First-principles data

| formula | symmetry | system | method | result |
|---|---|---|---|---|
| Ba2LaSe3 | P-3m1, trigonal | - | r2SCAN+rVV10 | plasma frequency 2.73 eV; rms Fermi velocity 5.55 ×10⁵ m/s; resistivity times mean free path 37.3 ×10⁻¹⁶ Ω m²; lowest plasma frequency 1.47 eV; highest plasma frequency 3.17 eV; resistivity times mean free path along best axis 27.7 ×10⁻¹⁶ Ω m² |
| ThSb | Fm-3m | 121Sb Mössbauer spectrum | r2SCAN+rVV10 | isomer shift against InSb (Sb) 1.44 mm/s; quadrupole coupling (Sb) 0.00 mm/s |